Simulation summary

PBEsol gives hexagonal Au2 Sc3 Zn3 (P-62m, no. 189) a lowest optical-branch frequency at the BZ center (negative for an imaginary mode) of 35.82 cm⁻¹.

PBEsol gives HgSiF6 (R-3) a lowest optical-branch frequency at the BZ center (negative for an imaginary mode) of 101.9 cm⁻¹, an orientationally averaged electronic relative permittivity ε_r,∞ of 2.528, a n_avg (long-wavelength limit, mean over directions) of 1.590 and a signed birefringence (n_ε − n_ω) of 0.017.